Simulation summary

Q: What does r2SCAN give for BeZn₃Se₂STe (space group Cm, monoclinic)?
A: The lowest zone-center optical phonon frequency (negative if imaginary) is 72.95 1/cm.

Q: What does PBEsol give for B₄PAsSb₂ (space group Amm2, orthorhombic) (-1.5% equibiaxial strain in (010))?
A: The lowest zone-center optical phonon frequency (negative if imaginary) is 94.78 1/cm, the orientation-averaged phonon thermal conductivity at 300 K is 181.3 W/(m·K) and the isotopically pure lattice thermal conductivity κ_pure at 300 K, averaged over x, y and z is 217.2 W/(m·K).

Task: estimate the PET-OMAD-S (machine-learned potential) result for Cs2ZrCl6 (space group P-3m1).
Answer: lowest zone-center optical phonon frequency (negative if imaginary) 41.85 1/cm

Task: estimate the PBEsol result for RbHgBiBr3Cl3 (space group P1).
Answer: lowest zone-center optical phonon frequency (negative if imaginary) 21.86 1/cm, average ε_∞ 3.548 and directionally averaged long-wavelength refractive index 1.884

Task: estimate the HSE06 result for Sr₅Se₄Te (space group Immm, orthorhombic).
Answer: lowest zone-center optical phonon frequency (negative if imaginary) 57.09 1/cm

Q: What does PBEsol+D4 give for zinc blende aluminum arsenide (space group F4̄3m, cubic) (-1% equibiaxial strain in (111))?
A: The lowest zone-center optical phonon frequency (negative if imaginary) is 364.7 1/cm, the average ε_∞ is 9.354, the directionally averaged long-wavelength refractive index is 3.058 and the n_e − n_o is 0.020.
Experiment gives unstrained AlAs (zincblende, F-43m) an electronic permittivity of 8.18 and a refractive index of 3.178 (300 K).

Task: estimate the PET-OMAD-S (machine-learned potential) result for intermetallic Nb₂Co (space group I4/mcm, tetragonal) (-3% equibiaxial strain in (110)).
Answer: lowest zone-center optical phonon frequency (negative if imaginary) 123.9 1/cm

Q: What does PET-OMat-S (machine-learned potential) give for Cr2FeAl (space group Pmmm) (-1.2% biaxial strain in the (001) plane)?
A: The lowest zone-center optical phonon frequency (negative if imaginary) is 136.1 1/cm.

Task: estimate the PBEsol result for intermetallic Ti₂Co (space group I4/mcm, tetragonal) (with the lattice vectors of Zr₂Co).
Answer: lowest zone-center optical phonon frequency (negative if imaginary) -65.23 1/cm

Q: What does r2SCAN give for Mg3BN3 (space group P4/mmm) (+2.4% uniaxial strain along [110])?
A: The lowest zone-center optical phonon frequency (negative if imaginary) is 146.1 1/cm, the orientation-averaged phonon thermal conductivity at 300 K is 13.27 W/(m·K), the lattice thermal conductivity κ_⊥ (normal to c) at 300 K is 15.08 W/(m·K), the phonon thermal conductivity along the c-axis at 300 K is 9.653 W/(m·K) and the isotopically pure lattice thermal conductivity κ_pure at 300 K, averaged over x, y and z is 13.58 W/(m·K).

Task: estimate the HSE06 result for intermetallic Nb₁₀ReNi (space group I4/mmm, tetragonal).
Answer: lowest zone-center optical phonon frequency (negative if imaginary) 67.80 1/cm

Task: estimate the PBEsol result for intermetallic Mg₄RhPd₂Au (space group R3̄m, rhombohedral) (+1% axial strain in the [0001] direction).
Answer: lowest zone-center optical phonon frequency (negative if imaginary) 78.48 1/cm

Q: What does PBEsol give for Ag2SeO4 (space group Fddd)?
A: The lowest zone-center optical phonon frequency (negative if imaginary) is 22.02 1/cm.

Q: What does PET-OMAD-S (machine-learned potential) give for intermetallic TiTa₄ (space group R3̄m, rhombohedral) (-2.4% equibiaxial strain in (0001))?
A: The lowest zone-center optical phonon frequency (negative if imaginary) is 87.45 1/cm.

Q: What does rVV10 give for HfTiPtSe₆ (hafnium titanium platinum selenide) (space group P3m1, trigonal)?
A: The lowest zone-center optical phonon frequency (negative if imaginary) is 20.43 1/cm.

Q: What does PBEsol give for HfCr2N (space group P4/nmm)?
A: The lowest zone-center optical phonon frequency (negative if imaginary) is 71.34 1/cm.

Q: What does PBEsol give for intermetallic HfPdZn₄ (space group P4/mmm, tetragonal)?
A: The lowest zone-center optical phonon frequency (negative if imaginary) is 77.77 1/cm.

Q: What does PBEsol give for In₃Al₂P₄Sb (space group Imm2, orthorhombic) (-0.8% axial strain in the [100] direction)?
A: The lowest zone-center optical phonon frequency (negative if imaginary) is 39.54 1/cm.

Q: What does LDA give for CuSnS3 (space group R-3) (remark: doubtful: it relaxed to a cell whose proportions differ from the given one's by over 8%)?
A: The lowest zone-center optical phonon frequency (negative if imaginary) is 36.43 1/cm.

Q: What does PET-OMat-S (machine-learned potential) give for SrAgLiGe₂ (strontium silver lithium germanide) (space group I4̄m2, tetragonal)?
A: The lowest zone-center optical phonon frequency (negative if imaginary) is 87.42 1/cm.

Task: estimate the SevenNet-0 (machine-learned potential) result for Cs₂ZnO₂ (cesium zinc oxide) (space group Ibam, orthorhombic).
Answer: lowest zone-center optical phonon frequency (negative if imaginary) 43.04 1/cm

Task: estimate the PBEsol result for La2CaNi2 (space group Cmmm).
Answer: lowest zone-center optical phonon frequency (negative if imaginary) 57.33 1/cm, electron-phonon coupling parameter 0.555 and electron mean free path (EMFP) at 300 K 3.636 nm

Task: estimate the HSEsol result for intermetallic NbNiCuIn (space group F4̄3m, cubic).
Answer: lowest zone-center optical phonon frequency (negative if imaginary) 144.7 1/cm

Task: estimate the PET-OMat-S (machine-learned potential) result for intermetallic CaAu₅Zn (space group I4̄m2, tetragonal).
Answer: lowest zone-center optical phonon frequency (negative if imaginary) 25.97 1/cm